Simulation summary

Crystal & Case & Method & Remark & Result \\
\hline
otherwise uncovered Si$_{0.5}$Ge$_{0.5}$(001)-2×1, commensurate with the silicon lattice at −2.0% strain & reaction Cl* + H* → HCl(g) (recombinative desorption) at neighbouring atoms of two dimers in one row (Si-Cl and Ge-H), A = 2.36 nm² per surface cell & r2SCAN+rVV10 & one random arrangement of the alloy; the saddle may be that of another motion & d(Cl–H) at the TS (bond formed) 1.32 angstrom; d(Ge–H) at the TS (bond cleaved) 2.32 angstrom; d(Si–Cl) at the TS (bond cleaved) 4.07 angstrom; lower bound on ν$_{imag}$ at the transition state 19 1/cm \\
otherwise clean Si(001)-2×1, with one Ga atom as the first atom's partner in its dimer & reaction Cl* + H* → HCl(g) (recombinative desorption) at neighbouring atoms of two dimers in one row (Si-Cl and Si-H), 2.36 nm² cell & r2SCAN+rVV10 & - & d(Cl–H) at the TS (bond formed) 1.41 angstrom; d(Si–H) at the TS (bond cleaved) 2.05 angstrom; d(Si–Cl) at the TS (bond cleaved) 2.86 angstrom; lower bound on ν$_{imag}$ at the transition state 182 1/cm \\
otherwise H-terminated Ge(001)-2×1 with −3.0% in-plane strain & reaction Cl* + H* → HCl(g) (recombinative desorption) at neighbouring atoms of two dimers in one row (Ge-Cl and Ge-H), A = 2.41 nm² per surface cell & r2SCAN+rVV10 & the saddle may be that of another motion & d(Cl–H) at the TS (bond formed) 1.29 angstrom; d(Ge–H) at the TS (bond cleaved) 4.10 angstrom; d(Ge–Cl) at the TS (bond cleaved) 2.86 angstrom; lower bound on ν$_{imag}$ at the transition state 134 1/cm \\
otherwise H-covered Si(001)-2×1, strained by −3.0% in its plane & reaction Cl* + H* → HCl(g) (recombinative desorption) at the two atoms of one dimer (Si-Cl and Si-H), 2.22 nm² cell & r2SCAN+rVV10 & the saddle may be that of another motion & d(Cl–H) at the TS (bond formed) 1.28 angstrom; d(Si–H) at the TS (bond cleaved) 3.91 angstrom; d(Si–Cl) at the TS (bond cleaved) 2.92 angstrom; lower bound on ν$_{imag}$ at the transition state 134 1/cm \\